Computed values

formula  method  minimum distance across the interface d_min [Å]  interfacial dipole [eV]
monoclinic LuNbO₄ (110) with a cubic TiC (100) overlayer  r2SCAN+rVV10  2.12  1.20